Simulation summary

r²SCAN run on cubic Rh (#225), interstitial I atom, most favorable position, I 6-fold coordinated by Rh finished: shortest I-Rh interatomic distance = 2.35 Å, distance between the I atom and the closest Rh site of the perfect lattice = 1.90 Å